DFT results

According to r²SCAN, B-doped GaAs (F-43m, 6.25% of Ga sites substituted, 1.4×10²¹ cm⁻³) (neutral dopants in a periodic supercell, undoped r2SCAN lattice parameters, without SOC) (remark: not checked against measurements) has an undoped-host L-valley offset E_L − E_c of 0.411 eV and a change with doping in the height of the L valley above the conduction band edge of 0.041 eV.

At the r2SCAN-D4//ωB97X-D3(BJ) level, the gas-phase dissociation W(NtBu)(NMe2)2 → W(NtBu)(NMe2) + NMe2 (remark: not checked against measurements; a ground state's spin is unsure) shows a ΔE_diss(0 K) of 3.83 eV.

At the B2GP-PLYP-D3(BJ)//ωB97X-D3(BJ) level, the gas-phase dissociative ionization e⁻ + AlMeCl2 → AlCl2 + CH3⁺ + 2 e⁻ (remark: not checked against measurements) shows a thermochemical threshold at 0 K of 13.27 eV.

According to r2SCAN+rVV10 with PBEsol's Born charges and ε∞, perovskite BaSnO3 ((111) film at -2% biaxial strain, space group R-3m, pseudocubic axes a ≤ b ≤ c, single domain at 0 K and fixed strain) (remark: not checked against measurements) has a minimum principal static relative permittivity of 16.2, a middle eigenvalue of ε_static of 16.3 and a static dielectric constant κ along the highest-permittivity principal axis of 18.4.

According to ωB97M-V//ωB97X-D3(BJ), gaseous Ni(MeCp)(OH) (name: hydroxo(methylcyclopentadienyl)nickel) (remark: spin-contaminated) has a cation relaxation energy (E_relaxed − E_neutral geometry) of -0.27 eV.

According to LDA, polar o-Hf0.5Zr0.5O2 with 3.12% of the cations replaced by Ca and 1.56% of the O sites left vacant as compensation (stress-free, Zr16Hf15CaO63 SQS supercell, one configuration) (remark: not checked against measurements) has a mean electronic dielectric constant of 5.26.

According to r2SCAN+rVV10, bare RuAl(110) has a work function of 4.83 eV.

According to r2SCAN+rVV10, an O atom (in O2; bonded to O, and to Rh of the surface) of reacted O3 (split into O (on Rh) and O2 (on Rh)) on bare Rh(111) (coverage 1.01 per nm²) (remark: other products may be lower) has an O-O bond distance of 1.41 Å, a distance from adsorbate O to the bonded surface Rh atom of 1.96 Å and a vertical distance above the highest heavy atom of the adsorbate-free surface of 1.9 Å.

At the transition-state theory on optB88-vdW//r2SCAN+rVV10 level, trichloro(propyl)silane adsorbed on amorphous SiO2 with 4.1 OH per nm² (1.45 nm² cell) (remark: not checked against measurements; one patch of a glass that a learned potential made; the slab has a lower form) shows an Arrhenius activation energy of molecular desorption at 250 °C of 0.98 eV, a log10 of the rate coefficient for molecular desorption in s⁻¹ at 150 °C of 6.0, a log10 of the rate coefficient for molecular desorption in s⁻¹ at 250 °C of 8.2, a log10 of the rate coefficient for molecular desorption in s⁻¹ at 350 °C of 9.7 and a log10 of the rate coefficient for molecular desorption in s⁻¹ at 450 °C of 10.8.

According to RPBE//r2SCAN+rVV10, the reaction GeCl2(g) → GeCl2* (addition to dangling bonds; the Ge atom bridges the two sites) at the two atoms of one dimer (bare Ge and bare Ge) on clean Ge(001)-(2×1) surface (lateral cell area of 2.56 nm²) (remark: not checked against measurements; one of the step's bonds has already formed) has an adsorption energy of the reactant before it reacts (negative values mean binding) of -0.02 eV.

At the B2GP-PLYP-D3(BJ)//ωB97X-D3(BJ) level, the Sc + NH2 dissociation channel of the isolated Sc(NH2) molecule (remark: not checked against measurements; spin-contaminated) shows a ΔE_diss(0 K) of 3.56 eV.

According to r2SCAN+rVV10, the reaction [C4H9S]* + HfI4 → I* + [C4H9S]HfI3 at a full inhibitor layer of butanethiol (bound by BuSH → C4H9S* + ½ H2; 5.7 per nm²), less one molecule per cell, on clean (0001) surface of ruthenium (slab cell with a surface area of 1.57 nm²) (remark: not checked against measurements; a lower path may exist; from a constrained structure, not a true saddle; the top may be a constrained point on the way into the layer) has an energy of the transition state with respect to the separated reactants of 0.89 eV.

According to ωB97M-V without VV10//ωB97X-D3(BJ), gaseous Mo(C2H4)(CO) (name: carbonyl(ethylene)molybdenum) (remark: not checked against measurements; a ground state's spin is unsure) has an isotropic static electronic polarizability of 16.2 Å3.

At the collision-limit rate theory on PBE0-D3(BJ)//ωB97X-D3(BJ) level, the exchange reaction TiF4(g) + AlCl3(g) → TiClF3(g) + AlCl2F(g) (remark: not checked against measurements; no saddle was found, and the real rate may be far lower) shows a log10 of the upper-bound bimolecular rate constant in cm³/(molecule·s) at 100 °C (high-pressure limit) of -9.8, a log10 of the upper-bound bimolecular rate constant in cm³/(molecule·s) at 200 °C (high-pressure limit) of -9.6, a log10 of the upper-bound bimolecular rate constant in cm³/(molecule·s) at 300 °C (high-pressure limit) of -9.6 and a log10 of the upper-bound bimolecular rate constant in cm³/(molecule·s) at 400 °C (high-pressure limit) of -9.5.

According to HSE06 + one-dimensional multiphonon theory, a S–Ni defect pair (S_Si–Ni_i) in Si (M_tot = 1 μ_B at q = +1, M_tot = 0 μ_B at q = 0, metastable state at q = +1) (remark: it has rearranged away from the named sites; from an extrapolated curve; depends on where the coupling is taken; such values missed their lab check badly, and real capture can be far faster) has a hole capture cross-section σ_p at 300 K via direct multiphonon emission, defect charge q = 0 before capture of 5.5e-18 cm², a hole capture cross-section σ_p at 150 K via direct multiphonon emission, defect charge q = 0 before capture of 4.7e-19 cm², a hole capture cross-section σ_p at 450 K via direct multiphonon emission, defect charge q = 0 before capture of 2e-17 cm², a hole capture coefficient C_p at 300 K by direct multiphonon capture, initial charge state 0 of 8.5e-11 cm³/s and an apparent activation energy E_σ for hole capture at charge 0, from the cross-section near 300 K of 0.09 eV.

At the r²SCAN level, polar orthorhombic (Pca21) HfO2 with La on 6.25% of the cation sites and compensating vacancies on 1.56% of the O sites ((111) film at +1% biaxial strain, one quasi-random Hf30La2O63 cell) (remark: not checked against measurements) shows a lattice constant a of 5.302 Å, a unit-cell dimension along the b axis of 5.079 Å and a cell length c of 5.125 Å.

According to r²SCAN, heavily doped InGaZnO4 (R3m) in which 3.1×10²¹ cerium atoms per cm³ replace 25% of the indium atoms (Ga/Zn layer-ordered crystal, periodic neutral dopants, pristine r2SCAN cell, no SOC) (remark: not checked against measurements; dopant states pin the Fermi level, so the carrier count is an estimate) has a mean energy of the third-lowest majority-spin Ce f level in the conduction band (above the valence band edge) of 4.39 eV, a bottom of the third-lowest majority-spin Ce f level in the conduction band (above the valence band edge) of 4.11 eV, a top of the third-lowest majority-spin Ce f level in the conduction band (above the valence band edge) of 4.57 eV, a filling of the third-lowest majority-spin Ce f level in the conduction band of 0.0 % and a share on Ce of the third-lowest majority-spin Ce f level in the conduction band of 93 %.

According to r2SCAN-D4//PBE0-D3(BJ), the gas-phase reaction La(iPrCp)3 + NH3 → La(iPrCp)2(NH2) + iPrCpH (remark: not checked against measurements; the saddle lies below the separated products; the barrier from the reactants' complex may be much higher) has a single-step enthalpy barrier at 298 K from separated reactants of 73.1 kJ/mol.

At the ωB97M-V//ωB97X-D3(BJ) level, the oxidative addition Pt(CH3)2(CO)(g) + NH3(g) → PtH(CH3)2(NH2)(CO)(g) shows an Eckart transmission coefficient for the highest-energy transition state at 100 °C of 1.3, an Eckart transmission coefficient for the highest-energy transition state at 200 °C of 1.2, an Eckart transmission coefficient for the highest-energy transition state at 300 °C of 1.1 and an Eckart transmission coefficient for the highest-energy transition state at 400 °C of 1.1.

According to scalar-relativistic LDA, an isolated system of one neutral calcium atom and one neutral nickel atom (lowest-energy electronic solution found, classical scattering integral over the repulsive part of the pair potential, energy as E_CM) (remark: not checked against measurements) has a diffusion cross-section Q⁽¹⁾ at E = 100 eV of 2.96 Å², a diffusion cross-section Q⁽¹⁾ at E = 300 eV of 1.82 Å², a diffusion cross-section Q⁽¹⁾ at E = 1000 eV of 0.994 Å² and a diffusion cross-section Q⁽¹⁾ at E = 3000 eV of 0.493 Å².

According to transition-state theory on rev-vdW-DF2//r2SCAN+rVV10, the reaction Hf(OtBu)4 → C16H35HfO4* + H* (by C-H scission; Hf(OtBu)4 = tetrakis(tert-butoxo)hafnium) at a full inhibitor layer of ethanol (bound by EtOH → C2H5O* + ½ H2; 4.7 per nm²) on clean (111) surface of copper (1.48 nm² periodic slab, gas held at 10 Pa) (remark: not checked against measurements; an unconfirmed saddle; assumes that the H is carried off; the inhibitors move aside, over an unknown barrier; with estimated vibrations) has a log10(r_net / s⁻¹) per site at 150 °C, competing reactions neglected of -17.3, a log10(r_net / s⁻¹) per site at 250 °C, competing reactions neglected of -15.1 and a log10(r_net / s⁻¹) per site at 350 °C, competing reactions neglected of -13.5.

At the LC-ωPBE-D3(BJ)/SMD//B3LYP-D4 with no outer waters level, the aqueous conversion of [In(C2H3N3)(OH)(H2O)4]²⁺ (octahedral, singlet, ligand bound by 1 ring N, protonated at ring N) to [In(C2H3N3)(OH)(H2O)5]²⁺ (pentagonal bipyramidal, singlet, ligand bound by 1 ring N, protonated at ring N) (balanced by liquid water; ligand, in any protonation state: 1,2,4-triazole) (remark: not checked against measurements) shows a standard free energy change ΔG° at 25 °C of 13.6 kJ/mol.

According to r²SCAN, an O atom (bonded to 3 Ga; 2.93 Å from the defect) at an O vacancy holding two H (charge +2; as one H on metal and a hydroxyl; the missing O was bonded to 2 Ga and 1 Zn; nearest metals Ga at 1.8 Å, Zn at 1.9 Å, Ga at 2.4 Å, In at 2.8 Å and Zn at 3.6 Å) in amorphous InGaZnO4 (cooled at 270 K/ps) (remark: not checked against measurements; a learned potential made the glass; includes a lasting rearrangement of the glass; without the cell's charged background, about 0.2 eV higher per unit of positive charge; with the core hole its sign may differ) has an initial-state O 1s core-level binding energy shift relative to the O average in the defect-free film of 1.02 eV and an O 1s binding energy shift in the initial-state approximation, relative to the same atom without the defect of -0.18 eV.

According to LAK + Landauer transport, bcc-Nb ATGB Σ3 (11-1)/(-1-15) (tilt axis [1-10]) (remark: the same calculation in r2SCAN missed its lab check) has a specific resistance of 0.464 fΩ m², a mean electron reflectance with the (11-1) grain as the incident side of 45.9 %, a mean electron reflectance with the (-1-15) grain as the incident side of 47.1 % and an area-normalized Landauer conductance of 1.003 ×10¹⁵ S/m².